Computed values

Task: estimate the rev-vdW-DF2 result for a layer of atomic F on the Si-terminated ZrSi2(021) surface (axes c < a < b, 9.8 F atoms/nm²) (remark: this method missed its lab check on pure metals).
Answer: mean adsorption energy per adsorbed F atom with respect to gaseous HF minus 0.5 H₂, negative = exothermic -1.30 eV